{"formula": "Ta at the coincidence interface of Cu(111) with Ta-terminated WC-type TaN(0001)", "case": "one solute atom per 0.66 nm², matched at 4:3 surface cells, rotated by 30°, TaN strained by -0.6% and -0.6%", "xc": "GGA-PBEsol", "remark": "the same calculation in r2SCAN missed its lab check; an idealized interface, with no sites tried inside the TaN; the conductor would break within itself first", "Rice-Wang change in the work of separation per solute atom (negative if embrittling) (solute on the TaN fracture surface) [eV]": 1.31}
{"formula": "the gas-phase dissociative ionization e⁻ + TiCl(NH2) → Ti(NH2)⁺ + Cl + 2 e⁻", "xc": "ωB97M-V//ωB97X-D3(BJ)", "remark": "not checked against measurements", "thermochemical threshold energy at 0 K [eV]": 11.25}
{"formula": "amorphous SiO2 with 4.1 OH per nm²", "case": "MoCl5 adsorbed on a full inhibitor layer of (3-aminopropyl)triethoxysilane (bound by APTES + H* → SiC7H18NO2* + C2H6O; 1.4 per nm²), 1.45 nm² cell", "xc": "transition-state theory on rev-vdW-DF2//r²SCAN+rVV10", "remark": "not checked against measurements; one patch of a glass that a learned potential made; the slab has a lower form; with estimated vibrations", "Arrhenius activation energy of molecular desorption (400 °C) [eV]": 0.47, "log10 of the rate constant of molecular desorption in s⁻¹ (250 °C)": 12.0, "log10 of the rate constant of molecular desorption in s⁻¹ (400 °C)": 13.0}
{"formula": "Mo3Al", "sg": "Pm-3n", "case": "off-center F on Al's site", "xc": "r²SCAN", "relaxation volume (216-site supercell) [Å³]": 0.0, "distance from the defect atom to the nearest Mo atom [Å]": 2.14, "displacement of the F defect atom from the center of its site [Å]": 0.91, "Bader charge of the F defect atom [e]": -0.78}
{"formula": "gas-phase reaction SnCl3(NEt2) → SnCl2(NEt2) + Cl", "xc": "PBE0-D3(BJ)", "bond dissociation enthalpy at 298 K [kJ/mol]": 318.9, "reaction entropy at 298 K and 1 bar [J/(mol K)]": 147}
{"formula": "N2* on Hf/N-terminated HfN(100)", "xc": "r²SCAN+rVV10//rev-vdW-DF2", "remark": "the same calculation in rev-vdW-DF2 missed its lab check; the program warned about an electronic state", "adsorption energy (negative if bound) [eV]": -0.78, "formation energy (against NH3(g) and H2(g)) [eV]": 1.21}
{"formula": "freestanding corundum-type Al2O3 (α phase, R-3c) nanosheet with (11-20) faces and a thickness of 6 cation layers", "case": "top and bottom surfaces each with 2 HCl added per 36 Å², Miller indices of the 4.8 × 4.8 × 13.0 Å cell", "xc": "r²SCAN+rVV10", "remark": "not checked against measurements", "surface energy (mean of both faces, relative to the crystal and free HCl at 0 K) [J/m²]": 0.7, "energy relative to the bulk α (corundum, R-3c) phase and free HCl at 0 K [meV per cation]": 132.2, "energy change from the bare film (per HCl taken up, negative if favorable) [eV]": -2.017}
{"formula": "bare Ru(0001)", "case": "reaction [C6H13S]* + Ru(EtCp)2 → EtCp* + [C6H13S]Ru(EtCp) (Ru(EtCp)2 = bis(ethylcyclopentadienyl)ruthenium) at a full inhibitor layer of hexanethiol (bound by HexSH → C6H13S* + ½ H2; 5.7 per nm²), 1.57 nm² cell, gas at 10 Pa", "xc": "transition-state theory on r²SCAN+rVV10", "remark": "not checked against measurements; an inhibitor lifts off the surface, over an unknown barrier; from a constrained structure, not a true saddle; the final products' energy is unknown; with estimated vibrations", "log10 of the net rate per site in s⁻¹, ignoring competing reactions (150 °C)": -75.1, "log10 of the net rate per site in s⁻¹, ignoring competing reactions (250 °C)": -61.1, "log10 of the net rate per site in s⁻¹, ignoring competing reactions (350 °C)": -51.5}
{"formula": "hexagonal rhenium diboride", "xc": "GGA-PBEsol", "remark": "not checked against measurements", "squared Drude plasma energy (along a) [eV²]": 20.8, "squared Drude plasma energy (along c) [eV²]": 71.3}
{"formula": "HfCl4 adsorbed on Si0.5Ge0.5(100)-(2×1), with one Cl on each dimer atom", "case": "coverage 0.82 per nm², intact", "xc": "r²SCAN+rVV10", "remark": "one random arrangement of the alloy", "net Bader charge on the adsorbate [e]": 0.00, "vacuum level shift on adsorption [eV]": 0.18}
{"formula": "NH2(ads) on W(110)", "case": "surface cell area 1.14 nm²", "xc": "rev-vdW-DF2", "mean formation energy per adsorbate (0.9 per nm², against NH3(g) and H2(g)) [eV]": -1.36, "mean formation energy per adsorbate (3.5 per nm², against NH3(g) and H2(g)) [eV]": -1.36, "mean formation energy per adsorbate (5.3 per nm², against NH3(g) and H2(g)) [eV]": -1.34, "mean formation energy per adsorbate (7.0 per nm², against NH3(g) and H2(g)) [eV]": -1.33, "mean formation energy per adsorbate (7.9 per nm², against NH3(g) and H2(g)) [eV]": -1.22, "mean formation energy per adsorbate (8.8 per nm², against NH3(g) and H2(g)) [eV]": -1.12}
{"formula": "Cl + Rb system (two neutral atoms in free space)", "case": "most stable electronic state found, plus sign indicates excess positive charge on the Rb side", "xc": "scalar-relativistic r²SCAN", "dipole moment (1.8 Å apart) [D]": 3.25, "dipole moment (2 Å apart) [D]": 5.18, "dipole moment (2.2 Å apart) [D]": 6.72}
{"formula": "aqueous Si-Ge scission with HF2⁻ as the etching species (SiHF2-GeH3 cluster for SiGe)", "case": "with 3 extra explicit water molecules and 1 M etchant, via an associative route", "xc": "ωB97M-V/SMD//B3LYP-D4", "remark": "this method missed its lab check; ωB97M-V's barriers for Ge and SiGe are far above those from measured etch rates", "gas-phase electronic part of the Gibbs energy barrier at 25 °C [kJ/mol]": 79.8, "continuum solvation part of the Gibbs energy barrier at 25 °C [kJ/mol]": -50.2, "zero-point part of the Gibbs energy barrier at 25 °C [kJ/mol]": 1.1, "thermal enthalpy part of the Gibbs energy barrier at 25 °C [kJ/mol]": -4.6, "entropic (-TΔS) part of the Gibbs energy barrier at 25 °C [kJ/mol]": 9.3}
{"formula": "a-InGaZnO (In:Ga:Zn = 2:1:2)", "case": "In atom (neighbours O at 2.09, 2.12, 2.19, 2.24, 2.35 and 2.49 Å; nearest metal Zn at 2.97 Å; 4.72 Å from the defect) at an O vacancy (charge +1; the missing O was bonded to 1 In and 2 Ga; nearest metals Ga at 1.6 Å, Ga at 2.0 Å, In at 2.5 Å, Zn at 3.4 Å and Zn at 3.5 Å)", "xc": "LAK on r²SCAN geometries", "remark": "not checked against measurements; a learned potential made the glass; the structure isn't a minimum in HSE06; it may ionize in a larger cell; the isotropic part lacks core polarization; this form is never the stable one in HSE06", "isotropic ¹¹⁵In hyperfine coupling [MHz]": 36.8, "principal ¹¹⁵In hyperfine value (smallest in size) [MHz]": 35.9, "principal ¹¹⁵In hyperfine value (middle in size) [MHz]": 36.1, "principal ¹¹⁵In hyperfine value (largest in size) [MHz]": 38.5}
{"formula": "substitutional germanium (Ge_Ga) with additional hydrogen near the a-SiO2/a-InGaZnO4 heterointerface", "case": "2.5 Å from interface 1 on the amorphous InGaZnO4 side", "xc": "r²SCAN", "remark": "one site in one model; not checked against measurements", "binding energy (positive if bound) relative to a free H atom (Fermi level at the VBM of amorphous InGaZnO4) [eV]": 4.32, "binding energy (positive if bound) relative to a free H atom (Fermi level at mid-gap of amorphous InGaZnO4) [eV]": 3.56, "binding energy (positive if bound) relative to a free H atom (Fermi level at the CBM of amorphous InGaZnO4) [eV]": 2.81}
{"formula": "V_O in amorphous In-Ga-O (In:Ga = 1:2 at. ratio)", "case": "180-atom supercell, sample 6", "xc": "HSE06 + transition-state theory with r²SCAN prefactors", "remark": "a learned potential made the glass; not checked against measurements; corrected for the glass's own relaxation", "activation energy of the defect's diffusivity (charge +2, 100 to 400 °C) [eV]": 1.59, "log10 of the diffusivity's Arrhenius prefactor in cm²/s (charge +2, 100 to 400 °C)": -0.7}